Computed values

Formula; Space group; Functional; Result
monoclinic KRbAl2S4; Pm; r²SCAN; calculated VBM–CBM gap 3.76 eV
tetragonal SnSbO2I; I4mm; HSE06; "crystallographic density Dx 6.342 g/cc; average nearest-neighbor distance ⟨dNN⟩ 2.472 angstrom; a 3.868 angstrom; cell length c 13.98 angstrom; mean Sn-site bond distance (CN = 4) 2.300 angstrom"
hexagonal ZrTa2SiC2; P6_3mc; MACE-MPA-0 (machine-learned potential); "elastic constant C44 159.7 GPa; νH 0.266; longitudinal sound speed in the polycrystalline material 6.229 km s⁻¹; transverse sound velocity vt of the polycrystalline aggregate 3.519 km s⁻¹; θD from the mean sound velocity 490.8 K"
YCo2Ge2; Fmmm; PBEsol; cell volume per atom 15.2 Å³ per atom